Calculated properties

Calculations on La₄TeSeS₂ in P2/m with r²SCAN+rVV10 yield a per-atom electron population of the occupied La(5d) states of 2.1, a per-atom electron population of the occupied La(4f) states of 0.2, an E_F-referenced center of mass of the occupied La 4f partial DOS of -2.34 eV, a per-atom electron population of the occupied Te(5s) states of 1.5, an E_F-referenced center of mass of the occupied Te 5s partial DOS of -12.12 eV and a per-atom electron population of the occupied Te(5p) states of 4.4.
Calculations on PdCu₆Sn in P6̄m2 with r2SCAN meta-GGA yield a per-atom electron population of the occupied Sn(5p) states of 3.3 and an E_F-referenced center of mass of the occupied Sn 5p partial DOS of -4.33 eV.
Calculations on BaZnMo₂O₈ in P3̄m1 with r2SCAN meta-GGA yield a per-atom electron population of the occupied O(2p) states of 4.9 and a centroid of the occupied O 2p PDOS (E_VBM = 0) of -1.87 eV.
With r2SCAN meta-GGA, we obtain for Eu2FeH6 in Fm-3m a per-atom electron population of the occupied H(1s) states of 1.1 and a centroid of the occupied H 1s PDOS (E_VBM = 0) of -5.13 eV.
Calculations on Ce₃Co₁₁B₄ in P6/mmm with r2SCAN meta-GGA yield a per-atom electron population of the occupied Ce(5d) states of 2.6, an E_F-referenced center of mass of the occupied Ce 5d partial DOS of -3.07 eV, a per-atom electron population of the occupied Ce(4f) states of 1.1, an E_F-referenced center of mass of the occupied Ce 4f partial DOS of -0.99 eV, a per-atom electron population of the occupied Co(3d) states of 7.8 and an E_F-referenced center of mass of the occupied Co 3d partial DOS of -2.41 eV.
Calculations on U3Al2Si3 in I4cm with r2SCAN meta-GGA yield a per-atom electron population of the occupied U(6d) states of 2.9, an E_F-referenced center of mass of the occupied U 6d partial DOS of -2.78 eV, a per-atom electron population of the occupied U(5f) states of 2.9, an E_F-referenced center of mass of the occupied U 5f partial DOS of -0.63 eV, a per-atom electron population of the occupied Al(3p) states of 1.8 and an E_F-referenced center of mass of the occupied Al 3p partial DOS of -3.33 eV.
With r2SCAN meta-GGA, we obtain for GdRhIn in P6̄2m a per-atom electron population of the occupied Gd(5d) states of 2.0, an E_F-referenced center of mass of the occupied Gd 5d partial DOS of -2.35 eV, a per-atom electron population of the occupied Gd(4f) states of 7.1, an E_F-referenced center of mass of the occupied Gd 4f partial DOS of -5.19 eV, a per-atom electron population of the occupied Rh(4d) states of 8.5 and an E_F-referenced center of mass of the occupied Rh 4d partial DOS of -2.20 eV.
Calculations on YCo4In in F-43m with r2SCAN meta-GGA yield a per-atom electron population of the occupied Y(4d) states of 2.5, an E_F-referenced center of mass of the occupied Y 4d partial DOS of -2.77 eV, a per-atom electron population of the occupied Co(3d) states of 7.7, an E_F-referenced center of mass of the occupied Co 3d partial DOS of -2.66 eV, a per-atom electron population of the occupied In(5s) states of 1.2 and an E_F-referenced center of mass of the occupied In 5s partial DOS of -6.59 eV.